Computed values

We ran PBEsol on HSE06 geometries on the hydrogen–lanthanum complex (H(i)–La(Zr)) in monoclinic ZrO2 (q = -1, S = 1/2, approximately C1 symmetry) (remark: this charge is never the stable one) and found that its net spin on all the H atoms is 0.02 electrons, its net spin on all the La atoms is 0.01 electrons, its net spin on all the O atoms is 0.33 electrons and its net spin on all the Zr atoms is 0.64 electrons.

We ran DD-PBE0 on HSE06 geometries on the hydrogen–strontium complex (H(i)–Sr(Hf)) in m-HfO2 (q = 0, S = 1/2, approximately C1 symmetry) (remark: this charge is never the stable one) and found that its net spin on all the H atoms is 0.00 electrons, its net spin on all the Hf atoms is -0.03 electrons, its net spin on all the O atoms is 1.01 electrons and its net spin on all the Sr atoms is 0.02 electrons.